[PBE0-D3(BJ)] the gas-phase reaction Hf(NMe2)4(AsH3) → Hf(NMe2)4 + AsH3 (remark: a ligand is only loosely held): Hf-As bond length to the leaving ligand in the reactant = 3.982 Å, total Wiberg-Mayer bond order to the leaving ligand = 0.02, Q_Bader(L), L = leaving ligand, reactant geometry = 0.00 e, electronic dissociation energy to unrelaxed fragments = 24 kJ/mol